Simulation summary

Q: What does DFT-PBEsol give for GeHfO$_{3}$ [R3m, rhombohedral]?
A: The bulk modulus B$_{0}$ is 125 GPa.

Q: What does DFT-PBEsol give for distrontium copper trioxide (Sr$_{2}$CuO$_{3}$) [Immm, orthorhombic]?
A: The DOS within ~0.4 eV of E$_{F}$ is 0.125 states/eV per atom.

Task: estimate the DFT (LDA) result for Cu on the Zn site (Cu$_{Zn}$) in antiperovskite ZnNi$_{3}$C (substitution level 1/8) (remark: doubtful: it includes the strain energy of another functional's geometry).
Answer: substitutional energy 0.85 eV

Task: estimate the DFT-PBEsol result for a (010)-oriented SnLiBr$_{3}$ surface [P2$_{1}$/m, monoclinic] (film thickness 6.5 Å).
Answer: VBM depth below vacuum 5.78 eV